Simulation summary

antiperovskite Fe$_4$N, double counting: fixed, kelvin: 600
functional: PBEsol+DMFT at 600 K with a fixed double counting
magnetic ions' share of the states at the poorer edge of the gap by DMFT, taken as 0 if there is no gap or a wide band sets it: 0.0 %

monoclinic CrBr$_2$ [C2/m], double counting: following, kelvin: 600
functional: PBEsol+DMFT at 600 K
magnetic ions' share of the states at the poorer edge of the gap by DMFT, taken as 0 if there is no gap or a wide band sets it: 67 %